Simulation summary

r²SCAN+rVV10//rev-vdW-DF2 gives the reaction Mo(C6H6)2* → Mo(cyclo[CCHCHCHCHCH])(C6H6)* + H* on Mo(111) (remark: this method puts whole depositions too far uphill) a reaction energy with each species adsorbed separately of -4.18 eV. rev-vdW-DF2 predicts that the reaction Al(CH3)2(Cp)* → Al(CH3)(Cp)* + CH3* on Al/Sc-terminated Al3Sc(111) (remark: this method puts whole depositions too far uphill) has a reaction energy with each species adsorbed separately of -0.05 eV. r²SCAN+rVV10 gives the reaction MoOCl4 → MoOCl2* + Cl* + Cl* (in which further bonds part too, opening one of the surface's Si-O bonds) on dehydrated surface of amorphous SiO₂ bearing strained, exposed Si centers and 1.4 free OH groups per square nanometer (simulation cell cross-section 1.45 nm²) (remark: not checked against measurements; one patch of a glass that a learned potential made; other bonds change too; the slab has a lower form) a reaction energy from the separated reactants to the adsorbed products of -3.69 eV. optB88-vdW//rev-vdW-DF2 predicts that the decomposition of surface-bound CCHCHCHC to surface-bound CHCHC and CHC on aluminum-terminated Al₃Ta(110) (remark: not checked against measurements) has a reaction energy with each species adsorbed separately of 0.49 eV. optB88-vdW//r²SCAN+rVV10 predicts that the reaction [C4H9S]* + MoO2Cl2 → Cl* + [C4H9S]MoO2Cl at a full inhibitor layer of butanethiol (bound by BuSH + OH* → C4H9S* + H2O; 2.7 per nm²) on amorphous TiO₂ with 4.1×10¹⁴ OH/cm² (simulation cell cross-section 1.46 nm²) (remark: not checked against measurements; in the adsorbed product the ligand only bridges to the surface; one patch of a glass that a learned potential made) has a reaction energy from the separated reactants to the adsorbed products of -1.35 eV. ωB97M-V//r²SCAN+rVV10 gives the reaction [C2H3O2]* + Ru(tmm)(CO)3 → [C2H3O2]Ru(tmm)(CO)2* + CO (Ru(tmm)(CO)3 = tricarbonyl(trimethylenemethane)ruthenium) at a full inhibitor layer of acetic acid (bound by AcOH + OH* → C2H3O2* + H2O; 5.4 per nm²) on amorphous Al₂O₃ with 7.2×10¹⁴ OH/cm² (simulation cell cross-section 1.11 nm²) (remark: not checked against measurements; one patch of a glass that a learned potential made; the reference layer relaxed to a lower form; the slab has a lower form) a reaction energy from the separated reactants to the adsorbed products of 0.36 eV and a ΔE_rxn (separated reactants → separated products) of 0.50 eV. r²SCAN+rVV10//rev-vdW-DF2 gives Ti(NH₃)F₄(a) → Ti(NH₂)F₄(a) + H(a) on TiN(100)-N/Ti (remark: this method puts whole depositions too far uphill) a reaction energy with each species adsorbed separately of 0.28 eV. rev-vdW-DF2 gives the reaction Mo((CH3)3CN)(N(CH3)2)2* → Mo(N(CH3)2)2* + (CH3)3CN* on Mo/N-terminated β-Mo2N(001) (remark: this method puts whole depositions too far uphill) a reaction energy with each species adsorbed separately of -0.04 eV. r²SCAN+rVV10//rev-vdW-DF2 predicts that the decomposition of surface-bound CH₃NCH to surface-bound CH₃N and CH on silicon-terminated NbSi₂(10-12) (remark: not checked against measurements) has a reaction energy with each species adsorbed separately of -1.20 eV. optB88-vdW//rev-vdW-DF2 gives *CHNH → *HCN + *H over Cu(111) (remark: not checked against measurements) a reaction energy with each species adsorbed separately of 0.26 eV. rev-vdW-DF2 predicts that the reaction Ni(CO)3* → Ni(CO)2* + CO* on Si-terminated NiSi2(111) (remark: this method puts whole depositions too far uphill) has a reaction energy with each species adsorbed separately of 0.33 eV. RPBE//rev-vdW-DF2 gives the reaction cyclo[CH2CHCHCHCHCH]* → C6H6* + H* on Si-terminated Mo5Si3(110) (remark: not checked against measurements) a reaction energy with each species adsorbed separately of -0.06 eV. r²SCAN+rVV10 gives the reaction Hf(NMe2)4 → Hf(NMe2)3* + NMe2* (Hf(NMe2)4 = tetrakis(dimethylamido)hafnium) at a full inhibitor layer of acetic acid (bound by AcOH + OH* → C2H3O2* + H2O; 5.6 per nm²) on Cu₂O(100) with 5.6 bridging OH per 100 Å² (model for the native oxide on copper) (simulation cell cross-section 1.43 nm²) (remark: not checked against measurements; a surface atom is drawn up, over an unknown barrier; in the adsorbed product the ligand only bridges to the surface) a reaction energy from the separated reactants to the adsorbed products of 0.77 eV. RPBE//rev-vdW-DF2 predicts that chlorine abstraction from adsorbed Al(CH₃CH(CH₂)CH₃)3Cl by the aluminum/nickel-terminated (110) face of NiAl to leave Al(CH₃CH(CH₂)CH₃)3 and Cl on the surface (remark: this method puts whole depositions too far uphill) has a reaction energy with each species adsorbed separately of 0.07 eV. RPBE//rev-vdW-DF2 gives the reaction Rh(C2H4)2(Cp)* → Rh(C2H4)2* + (Cp)* on Rh(111) (remark: this method puts whole depositions too far uphill) a reaction energy with each species adsorbed separately of -1.26 eV. r²SCAN+rVV10//rev-vdW-DF2 predicts that the reaction Ru(Me-amd)2* → Ru(Me-amd)* + Me-amd* on Ru(10-15) (Me-amd: N,N'-dimethylacetamidinate) (remark: this method puts whole depositions too far uphill) has a reaction energy with each species adsorbed separately of -0.53 eV. r²SCAN+rVV10 predicts that the reaction Ge-H* + Si2H6 → Ge-SiH2(SiH3)* + H2 on H-covered Si₀.₅Ge₀.₅(100)-(2×1) in which both atoms of every dimer carry one H each (simulation cell cross-section 1.22 nm²) (remark: not checked against measurements; one random arrangement of the alloy) has a reaction energy from the separated reactants to the adsorbed products of -0.47 eV, a ΔE_rxn (separated reactants → separated products) of -0.45 eV and a desorption energy E_des of the gas-phase product of 0.01 eV. r²SCAN on r²SCAN+rVV10 geometries gives the reaction Si-OH + H2 → Si-H + H2O of one molecule with one Si-OH bond in a-SiO₂ (1 OH per 6 Si, Si₃₆O₇₅H₆ supercell) (r(Si–O) = 1.62 Å, θ(Si–O–H) = 118°, one bond selected for low E_TS, attacked Si CN = 4 (O), leaving O CN = 1 (H) + 1 (Si)) (remark: the same calculation in r2SCAN+rVV10 missed its lab check on reaction energies; the glass is a bond-switching model) a reaction energy (relative to the gas-phase molecule and pristine glass, by-product in the gas phase, negative if exothermic) of 1.12 eV. rev-vdW-DF2 gives decomposition of adsorbed Co(C₂H₅)Cl to adsorbed CoCl and adsorbed C₂H₅ on Al/Co-terminated CoAl(110) (remark: this method puts whole depositions too far uphill; the program warned about an electronic state) a reaction energy with each species adsorbed separately of -0.32 eV. r²SCAN+rVV10//rev-vdW-DF2 predicts that the reaction Si3H8* → SiH3SiH2* + SiH3* on Mo/Si-terminated tetragonal MoSi2(110) (remark: not checked against measurements; an adsorbate has partly split) has a reaction energy with each species adsorbed separately of -0.10 eV. HSE06-D3(BJ)//r²SCAN+rVV10 gives the etch step ClF3(g) → ClF (near the surface, with no covalent bond to it) + 2 F (each on 1 Si) (ClF3 breaking its Cl-F bond) on bare Si(100), with buckled dimers (p(2×2)) (1.18 nm² cell) (remark: not checked against measurements) a reaction energy ΔE_r (product relative to isolated reactants) of -8.17 eV. r²SCAN+rVV10 gives the reaction Be (adatom) + Al (top layer) → Be (top layer) + Al (adatom) (an adatom's exchange into the top layer) on adsorbate-free AlN(11-20) (periodic surface cell, 1.07 nm²) (remark: not checked against measurements) an E_rxn of -0.45 eV. optB88-vdW//rev-vdW-DF2 predicts that the surface reaction Ta(NH)Br₄(ads) + H(ads) → Ta(NH)Br₃(ads) + HBr(ads) on N-terminated ε-TaN(10-11) (remark: this method puts whole depositions too far uphill) has a reaction energy with each species adsorbed separately of 1.73 eV. HSE06-D3(BJ)//r²SCAN+rVV10 predicts that the reaction O-H* + Hf(NMe2)4 → O-Hf(NMe2)3* + HNMe2 (Hf(NMe2)4 = tetrakis(dimethylamido)hafnium) at a full inhibitor layer of butylphosphonic acid (bound by BuPO3H2 + OH* → PC4H10O3* + H2O; 4.5 per nm²), less one molecule per cell, on hydroxylated m-ZrO₂(-111) with 4.5 bridging OH/nm² (simulation cell cross-section 1.33 nm²) (remark: not checked against measurements; the reference layer relaxed to a lower form; the separated products may be too high) has a ΔE_rxn (separated reactants → separated products) of 0.66 eV. optB88-vdW//rev-vdW-DF2 gives the reaction Al(CH3CH(CH2)CH3)3* → Al(CH3CH(CH2)CH3)2* + CH3CH(CH2)CH3* on Al-terminated γ-TiAl(110) (remark: this method puts whole depositions too far uphill) a reaction energy with each species adsorbed separately of -0.35 eV. rev-vdW-DF2//r²SCAN+rVV10 gives the reaction H2 → H* + H* on disordered RuO2 layer on Ru(0001), with 3.8 OH per nm² (a model of ruthenium's native oxide) (1.57 nm² cell) (remark: not checked against measurements; its electronic state is in doubt; one patch of a glass that a learned potential made) a reaction energy from the separated reactants to the adsorbed products of -0.51 eV. rev-vdW-DF2//r²SCAN+rVV10 gives the reaction BuSH → SBu* + H* (by S-H scission; BuSH = butanethiol) on (001)-oriented monoclinic HfO₂ with an aminated surface of 3.8 NH₂ bridges and 3.8 OH bridges per nm² (simulation cell cross-section 1.06 nm²) (remark: not checked against measurements; the slab has a lower form) a reaction energy with the products still adsorbed and the surface annealed, referenced to the separated reactants of -0.58 eV. RPBE//rev-vdW-DF2 gives the reaction SiCl* → Cl* + Si* on Si/Ti-terminated C54-TiSi2(131) (axes a < b < c) (remark: not checked against measurements) a reaction energy with each species adsorbed separately of -0.91 eV. r²SCAN+rVV10//rev-vdW-DF2 gives the reaction CH3CH2CHCH2* → CH3CHCHCH2* + H* on Ir(211) (remark: not checked against measurements) a reaction energy with each species adsorbed separately of -1.02 eV. HSE06-D3(BJ)//r²SCAN+rVV10 gives the ligand transfer O* + SF4 → O-SF3* + F*, which hands F to a top Sn atom (originally bonded to 5 O) on (110) face of rutile SnO₂ without adsorbates (1.29 nm^2 surface supercell) (remark: not checked against measurements; sensitive to the slab's thickness) a ΔE from the separated reactants to the product of -1.98 eV. HSE06-D3(BJ)//r²SCAN+rVV10 predicts that the reaction Ge-H* + GeH4 → Ge-GeH3* + H2 on Ge(100)-(2×1), with one H on each dimer atom (1.28 nm² cell) (remark: not checked against measurements; other bonds change too) has a reaction energy from the separated reactants to the adsorbed products of -0.58 eV, a ΔE_rxn (separated reactants → separated products) of -0.53 eV and a desorption energy E_des of the gas-phase product of 0.05 eV. optB88-vdW//rev-vdW-DF2 predicts that SiH₃F_ad → SiH₂F_ad + H_ad on PtSi (011) (Si-terminated, axes b < a < c) (remark: not checked against measurements) has a reaction energy with each species adsorbed separately of -1.21 eV.